1. ZnHgSeTe (R3m): PET-MAD-S 1.6 (machine-learned potential) (remark: without LO-TO splitting) highest phonon wavenumber at q = 0 (without LO–TO splitting) 207 1/cm
2. Al₃CuNi₂ (Cmmm): MACE-MPA-0 (machine-learned potential) (remark: without LO-TO splitting) highest phonon wavenumber at q = 0 (without LO–TO splitting) 328 1/cm
3. WHfCN (P3m1): DFT (PBEsol) (remark: without LO-TO splitting) highest phonon wavenumber at q = 0 (without LO–TO splitting) 727 1/cm
4. AuAlTe2 (P3m1): DFT (PBEsol) (remark: without LO-TO splitting) highest phonon wavenumber at q = 0 (without LO–TO splitting) 311 1/cm
5. ZrHf₂S₆ (C2/m): PBE+D3(BJ) (remark: without LO-TO splitting) highest phonon wavenumber at q = 0 (without LO–TO splitting) 329 1/cm
6. VScNO (R3m): DFT (PBEsol) (remark: doubtful; without LO-TO splitting) highest phonon wavenumber at q = 0 (without LO–TO splitting) 631 1/cm
7. AlGaIn₃As₅ (R3m): MACE-MPA-0 (machine-learned potential) (remark: without LO-TO splitting) highest phonon wavenumber at q = 0 (without LO–TO splitting) 333 1/cm
8. TaScC₂ (R3̄m): PET-OMat-S (machine-learned potential) (remark: without LO-TO splitting) highest phonon wavenumber at q = 0 (without LO–TO splitting) 706 1/cm
9. SrFI (P4/nmm), sheet, 2 layers: SevenNet-0+D3(BJ) (machine-learned potential) (remark: without LO-TO splitting) highest phonon wavenumber at q = 0 (without LO–TO splitting) 281 1/cm
10. Pb₂MoZrHf₂ (Immm): DFT (PBEsol) (remark: without LO-TO splitting) highest phonon wavenumber at q = 0 (without LO–TO splitting) 226 1/cm
11. Al₄CuIr (I422): DFT (PBE) (remark: without LO-TO splitting) highest phonon wavenumber at q = 0 (without LO–TO splitting) 336 1/cm
12. GaInSc₂O₆ (P3̄m1): MACE-MPA-0 (machine-learned potential) (remark: without LO-TO splitting) highest phonon wavenumber at q = 0 (without LO–TO splitting) 588 1/cm